* CH3C(CH2)C(C)CH2 + O → CH2C(C)C(CH2)CH2 + OH reaction with all species adsorbed on Ru(10-15): RPBE//rev-vdW-DF2 (remark: the barrier may be too low, as DFT didn't follow the whole path) activation barrier with respect to the separately adsorbed reactants 1.85 eV